Compound & Symmetry & System & Method & Mean frequency-normalised phonon linewidth at 100 K from HSE06 Boltzmann transport [%] & Relative weight of the Wigner coherence term in κ_lat at 100 K (BTE with the HSE06 hybrid functional) [%] \\
\hline
tetragonal SrGaN & P4/nmm, #129 & temperature: 100 & Boltzmann equation in the hybrid HSE06 & 0.58 & 0.38 \\